α-cristobalite SiO2(101) with 4.9 single silanols per nm², reaction O-Ge(OMe)3* + H2O → O-Ge(OH)(OMe)2* + MeOH (co-reactant's ligand exchange; following O-H* + Ge(OMe)4 → O-Ge(OMe)3* + MeOH; the grafted Ge is bonded to one O of the surface), 1.63 nm² cell by transition-state theory on HSE06-D3(BJ)//r²SCAN+rVV10 (remark: r2SCAN+rVV10 missed its lab check on barriers; a higher saddle may lie on the way) => log10 of the reaction rate per free site (s⁻¹) from the gas phase at 1 Torr and 100 °C -0.8, log10 of the reaction rate per free site (s⁻¹) from the gas phase at 1 Torr and 200 °C -0.2, log10 of the reaction rate per free site (s⁻¹) from the gas phase at 1 Torr and 300 °C 0.2, log10 of the reaction rate per free site (s⁻¹) from the gas phase at 1 Torr and 400 °C 0.5, log10 of the rate constant (s⁻¹) for reaction from the adsorbed state at 100 °C 1.0, log10 of the rate constant (s⁻¹) for reaction from the adsorbed state at 200 °C 3.5
2H-MoTe2 (P63/mmc) with Se on 1% of the Te sites (2.6×10²⁰ cm⁻³), bulk layered crystal, periodic array of neutral dopants, at the undoped r2SCAN+rVV10 lattice, no spin-orbit coupling by TASK on r²SCAN+rVV10 geometries (remark: not checked against measurements) => conduction-band velocity normalised to the undoped value, after correction for supercell folding, at the energy to which one electron per dopant would fill the band 0.99, spectral weight of the unfolded conduction band at the level corresponding to one electron per dopant 99 %, site-projected CB weight on Se (at the filling level for 1 electron/dopant) 0.1 %, replaced-atom character of the undoped conduction band at the energy corresponding to a filling of one electron per dopant 0.2 %
H₂ on Mo(321) with 7.2 preadsorbed Cl atoms per nm², 1.11 nm² cell by rev-vdW-DF2 (remark: this method missed its lab check on clean surfaces) => adsorption energy E_ads (negative = bound) -0.23 eV
strontium oxide (space group #225), (111) cleavage, cut between atomic planes 1.49 Å apart, with Sr outermost on one side and O on the other by PBEsol on rescaled r²SCAN geometries (remark: not checked against measurements; may depend on the slab's thickness) => Griffith work of fracture after relaxation in a 1×1 in-plane cell (both fracture surfaces together) 6.88 J/m2, ideal work of separation W_sep to create two unrelaxed surfaces 7.61 J/m2
wurtzite GaN (space group P63mc), B on Ga's site next to In on Ga's site, charge +1, C1 symmetry, local vibrational mode: the 2nd highest of 9 by r2SCAN => fractional contribution of the defect's boron atom to the kinetic energy of the mode 0.59, mode kinetic energy fraction on N at 1.52 Å from the defect's B 0.20, mode kinetic energy fraction on N at 1.51 Å from the defect's B 0.11, mode kinetic energy fraction on N at 1.55 Å from the defect's B 0.05, angle between the c axis and the displacement of the defect B atom 89 deg
the aqueous cleavage of the Si-O bond of SiF3-OSn(OH)3 (a cluster model of a silicate of Sn) by HF2⁻, 3 further explicit waters, etchant at 1 mol/L, associative path by ωB97M-V/SMD//B3LYP-D4 (remark: this method missed its lab check; includes the metal's uptake of water; the metal may hold too few waters; forms with a further bridge, which can be much lower, were left out) => ΔE(IM3, adduct) relative to separated reactants -166.7 kJ mol⁻¹, fourth transition-state electronic energy relative to separated reactants (2×H transfer) -157.4 kJ mol⁻¹, electronic energy of the fourth intermediate (an adduct) with respect to the isolated reactants -157.5 kJ mol⁻¹, electronic energy of the 5th TS (Si-O bond breaks) minus the sum of the electronic energies of the isolated reactants -133.1 kJ mol⁻¹, electronic energy of the post-reaction complex with respect to the separated reactants -183.6 kJ mol⁻¹
trinickel silicide (space group #221), interstitial Nb diffusion by r2SCAN (remark: not checked against measurements; a lower, disordered structure isn't counted) => 3D migration barrier 2.01 eV, dissolution energy of Nb at the rate-limiting saddle point (reference: bulk niobium) 6.29 eV
gaseous WCl5(py), name: pentachloro(pyridine)tungsten by G0W0@ωB97X-D3(BJ)//ωB97X-D3(BJ) (remark: not checked against measurements) => BE of occupied level 13 (levels counted from the highest, degeneracies grouped) 13.4 eV, BE of occupied level 14 (levels counted from the highest, degeneracies grouped) 13.8 eV, BE of occupied level 15 (levels counted from the highest, degeneracies grouped) 14.0 eV, BE of occupied level 16 (levels counted from the highest, degeneracies grouped) 14.5 eV, BE of occupied level 17 (levels counted from the highest, degeneracies grouped) 15.1 eV, BE of occupied level 18 (levels counted from the highest, degeneracies grouped) 15.9 eV